Calculated properties

HSE06 hybrid DFT predicts that the hafnium interstitial in diamond cubic elemental silicon (charge +1, spin 3/2, about Td symmetry, nucleus: Si with 4 Si at 2.35 to 2.36 Å, 5.96 Å from the atom with the most spin, mean of 12 alike) has a Voronoi atomic spin population ρ of 0.007 electrons, a site-projected net spin of s character (PAW sphere) of 0.001 electrons and an integrated p spin density inside the atomic PAW sphere of 0.002 electrons.